Q: What does transition-state theory on optB88-vdW//r2SCAN+rVV10 give for tricarbonyl(trimethylenemethane)ruthenium adsorbed on a full inhibitor layer of tris(dimethylamino)(methyl)silane (bound by SiMe(NMe2)3 + H* → SiC5H15N2* + C2H7N; 1.4 per nm²) on a-SiO₂ with an OH site density of 4.1 sites/nm² (slab cell with a surface area of 1.45 nm²) (remark: not checked against measurements; one patch of a glass that a learned potential made; the slab has a lower form; with estimated vibrations)?
A: The Arrhenius activation energy of molecular desorption at 250 °C is 0.73 eV, the log10 of the rate coefficient for molecular desorption in s⁻¹ at 150 °C is 8.8, the log10 of the rate coefficient for molecular desorption in s⁻¹ at 250 °C is 10.5 and the log10 of the rate coefficient for molecular desorption in s⁻¹ at 350 °C is 11.6.

Task: estimate the transition-state theory on ωB97M-V//r2SCAN+rVV10 result for Mo(CO)6 adsorbed on a full inhibitor layer of benzotriazole (bound by benzotriazole + NH2* → C6H4N3* + NH3; 3.4 per nm²), less one molecule per cell, on a-Si₃N₄ with 4.3 NH₂/nm² and 4.3 NH/nm² (slab cell with a surface area of 1.16 nm²) (remark: not checked against measurements; one patch of a glass that a learned potential made; the slab has a lower form; with estimated vibrations).
Answer: Arrhenius activation energy of molecular desorption at 250 °C 0.67 eV, log10 of the rate coefficient for molecular desorption in s⁻¹ at 150 °C 8.5, log10 of the rate coefficient for molecular desorption in s⁻¹ at 250 °C 10.0 and log10 of the rate coefficient for molecular desorption in s⁻¹ at 350 °C 11.0

Task: estimate the transition-state theory on r2SCAN+rVV10 result for tricarbonyl(2,3-dimethylbutadiene)ruthenium adsorbed on a full inhibitor layer of trimethoxy(propyl)silane (bound by Si(nPr)(OMe)3 → SiC5H13O2* + CH3O*; 1.7 per nm²), less one molecule per cell, on TiN (100), bare (slab cell with a surface area of 1.78 nm²) (remark: not checked against measurements; with estimated vibrations).
Answer: Arrhenius activation energy of molecular desorption at 250 °C 1.72 eV, base-10 logarithm of the Arrhenius A factor for non-dissociative desorption in s⁻¹ at 250 °C 20.4, log10 of the rate coefficient for molecular desorption in s⁻¹ at 150 °C -0.1, log10 of the rate coefficient for molecular desorption in s⁻¹ at 250 °C 3.8 and log10 of the rate coefficient for molecular desorption in s⁻¹ at 350 °C 6.5

Task: estimate the transition-state theory on ωB97M-V//r2SCAN+rVV10 result for HfCl4 adsorbed on a full inhibitor layer of bis(dimethylamino)dimethylsilane (bound by SiMe2(NMe2)2 + 2 H* → SiC4H13N* + C2H7N; 2.0 per nm²) on a-WO₃ surface (4.1 OH nm⁻²) representing the native oxide of tungsten (slab cell with a surface area of 1.46 nm²) (remark: not checked against measurements; one patch of a glass that a learned potential made; other bonds change too; with estimated vibrations).
Answer: Arrhenius activation energy of molecular desorption at 250 °C 1.49 eV, log10 of the rate coefficient for molecular desorption in s⁻¹ at 150 °C 0.1, log10 of the rate coefficient for molecular desorption in s⁻¹ at 250 °C 3.5 and log10 of the rate coefficient for molecular desorption in s⁻¹ at 350 °C 5.8

Q: What does transition-state theory on rev-vdW-DF2//r2SCAN+rVV10 give for triisobutylaluminium adsorbed on bare Mo(110) slab (slab cell with a surface area of 1.54 nm²) (remark: this method missed its lab check on desorption)?
A: The Arrhenius activation energy of molecular desorption at 250 °C is 2.64 eV, the log10 of the rate coefficient for molecular desorption in s⁻¹ at 150 °C is -10.7, the log10 of the rate coefficient for molecular desorption in s⁻¹ at 250 °C is -4.7, the log10 of the rate coefficient for molecular desorption in s⁻¹ at 350 °C is -0.6 and the log10 of the rate coefficient for molecular desorption in s⁻¹ at 450 °C is 2.3.

Q: What does transition-state theory on optB88-vdW//r2SCAN+rVV10 give for hexanethiol adsorbed on bare Ru(0001) slab (slab cell with a surface area of 1.01 nm²) (remark: not checked against measurements)?
A: The Arrhenius activation energy of molecular desorption at 250 °C is 1.92 eV, the log10 of the rate coefficient for molecular desorption in s⁻¹ at 150 °C is -4.2, the log10 of the rate coefficient for molecular desorption in s⁻¹ at 250 °C is 0.2, the log10 of the rate coefficient for molecular desorption in s⁻¹ at 350 °C is 3.2 and the log10 of the rate coefficient for molecular desorption in s⁻¹ at 450 °C is 5.3.

Task: estimate the transition-state theory on optB88-vdW//r2SCAN+rVV10 result for methoxo(methyl)bis(methylcyclopentadienyl)hafnium adsorbed on a full inhibitor layer of butanal (bound by butanal → C4H7O* + ½ H2; 4.0 per nm²), less one molecule per cell, on bare W(110) (1.48 nm² cell) (remark: not checked against measurements; with estimated vibrations).
Answer: Arrhenius activation energy of molecular desorption at 250 °C 1.20 eV, log10 of the rate coefficient for molecular desorption in s⁻¹ at 150 °C 4.4, log10 of the rate coefficient for molecular desorption in s⁻¹ at 250 °C 7.2 and log10 of the rate coefficient for molecular desorption in s⁻¹ at 350 °C 9.0

Task: estimate the transition-state theory on optB88-vdW//r2SCAN+rVV10 result for MoCl5 adsorbed on a full inhibitor layer of bis(dimethylamino)dimethylsilane (bound by SiMe2(NMe2)2 → SiC6H17N2* + ½ H2; 0.7 per nm²) on bare Co(0001) (1.47 nm² cell) (remark: not checked against measurements; its electronic state is in doubt; the inhibitors move aside, over an unknown barrier; with estimated vibrations).
Answer: Arrhenius activation energy of molecular desorption at 400 °C 3.99 eV, log10 of the rate coefficient for molecular desorption in s⁻¹ at 250 °C -20.5, log10 of the rate coefficient for molecular desorption in s⁻¹ at 400 °C -11.9 and log10 of the rate coefficient for molecular desorption in s⁻¹ at 550 °C -6.5

Q: What does transition-state theory on r2SCAN+rVV10 give for MoCl5 adsorbed on a full inhibitor layer of 1,3-diisopropylimidazol-2-ylidene (bound by IiPr → IiPr*; 0.9 per nm²) on a-Al₂O₃ with an OH site density of 7.2 sites/nm² (slab cell with a surface area of 1.11 nm²) (remark: not checked against measurements; one patch of a glass that a learned potential made; the slab has a lower form; with estimated vibrations)?
A: The Arrhenius activation energy of molecular desorption at 400 °C is 1.98 eV, the base-10 logarithm of the Arrhenius A factor for non-dissociative desorption in s⁻¹ at 400 °C is 19.4, the log10 of the rate coefficient for molecular desorption in s⁻¹ at 250 °C is 0.4, the log10 of the rate coefficient for molecular desorption in s⁻¹ at 400 °C is 4.6 and the log10 of the rate coefficient for molecular desorption in s⁻¹ at 550 °C is 7.3.

Q: What does transition-state theory on ωB97M-V//r2SCAN+rVV10 give for tricarbonyl(trimethylenemethane)ruthenium adsorbed on a full inhibitor layer of butylphosphonic acid (bound by BuPO3H2 + OH* → PC4H10O3* + H2O; 3.3 per nm²) on amorphous HfO2 with 6.7 OH per nm² (1.19 nm² cell) (remark: not checked against measurements; one patch of a glass that a learned potential made; with estimated vibrations)?
A: The Arrhenius activation energy of molecular desorption at 250 °C is 0.52 eV, the log10 of the rate coefficient for molecular desorption in s⁻¹ at 150 °C is 11.3 and the log10 of the rate coefficient for molecular desorption in s⁻¹ at 250 °C is 12.5.

Q: What does transition-state theory on rev-vdW-DF2//r2SCAN+rVV10 give for SnCl4 adsorbed on amorphous Si₂N₂O (1.7 NH₂/nm², 3.4 OH/nm², 3.4 NH/nm²) (slab cell with a surface area of 1.18 nm²) (remark: not checked against measurements; one patch of a glass that a learned potential made; the slab has a lower form)?
A: The Arrhenius activation energy of molecular desorption at 250 °C is 0.98 eV, the log10 of the rate coefficient for molecular desorption in s⁻¹ at 150 °C is 6.7, the log10 of the rate coefficient for molecular desorption in s⁻¹ at 250 °C is 9.0, the log10 of the rate coefficient for molecular desorption in s⁻¹ at 350 °C is 10.5 and the log10 of the rate coefficient for molecular desorption in s⁻¹ at 450 °C is 11.5.

Q: What does transition-state theory on optB88-vdW//r2SCAN+rVV10 give for Mo(C6H6)2 adsorbed on AlN(0001) surface terminated by NH₂ on three quarters of the top Al and by NH₃ on the remaining quarter (slab cell with a surface area of 1.00 nm²) (remark: not checked against measurements; a structure isn't fully relaxed; the polar slab has an unscreened field)?
A: The Arrhenius activation energy of molecular desorption at 250 °C is 0.59 eV, the log10 of the rate coefficient for molecular desorption in s⁻¹ at 150 °C is 9.0, the log10 of the rate coefficient for molecular desorption in s⁻¹ at 250 °C is 10.4, the log10 of the rate coefficient for molecular desorption in s⁻¹ at 350 °C is 11.3 and the log10 of the rate coefficient for molecular desorption in s⁻¹ at 450 °C is 11.9.

Task: estimate the transition-state theory on optB88-vdW//r2SCAN+rVV10 result for bis(ethylcyclopentadienyl)ruthenium adsorbed on a full inhibitor layer of acetic acid (bound by AcOH + OH* → C2H3O2* + H2O; 3.9 per nm²), less one molecule per cell, on amorphous Ta2O5 with 4.7 OH per nm² (1.27 nm² cell) (remark: not checked against measurements; one patch of a glass that a learned potential made; the slab has a lower form; with estimated vibrations).
Answer: Arrhenius activation energy of molecular desorption at 250 °C 1.59 eV, log10 of the rate coefficient for molecular desorption in s⁻¹ at 150 °C -0.7, log10 of the rate coefficient for molecular desorption in s⁻¹ at 250 °C 3.0 and log10 of the rate coefficient for molecular desorption in s⁻¹ at 350 °C 5.4

Q: What does transition-state theory on r2SCAN+rVV10 give for HfCl4 adsorbed on a full inhibitor layer of bis(dimethylamino)dimethylsilane (bound by SiMe2(NMe2)2 → SiC6H17N2* + ½ H2; 1.2 per nm²) on bare Pt(111) slab (slab cell with a surface area of 1.67 nm²) (remark: not checked against measurements; with estimated vibrations)?
A: The Arrhenius activation energy of molecular desorption at 250 °C is 2.77 eV, the base-10 logarithm of the Arrhenius A factor for non-dissociative desorption in s⁻¹ at 250 °C is 17.2, the log10 of the rate coefficient for molecular desorption in s⁻¹ at 150 °C is -15.8, the log10 of the rate coefficient for molecular desorption in s⁻¹ at 250 °C is -9.5 and the log10 of the rate coefficient for molecular desorption in s⁻¹ at 350 °C is -5.2.

Task: estimate the transition-state theory on optB88-vdW//r2SCAN+rVV10 result for HfCl4 adsorbed on a full inhibitor layer of trichloro(propyl)silane (bound by Si(nPr)Cl3 → SiC3H7Cl2* + Cl*; 2.0 per nm²), less one molecule per cell, on bare Cu(111) (1.48 nm² cell) (remark: not checked against measurements; with estimated vibrations).
Answer: Arrhenius activation energy of molecular desorption at 250 °C 1.18 eV, log10 of the rate coefficient for molecular desorption in s⁻¹ at 150 °C 2.7, log10 of the rate coefficient for molecular desorption in s⁻¹ at 250 °C 5.4 and log10 of the rate coefficient for molecular desorption in s⁻¹ at 350 °C 7.3